First-principles data

| formula | symmetry | functional | density of states within about 0.4 eV of the Fermi energy [states/eV per atom] |
|---|---|---|---|
| Pd4YMg3 | #123 | DFT-HSE06 | 0.305 |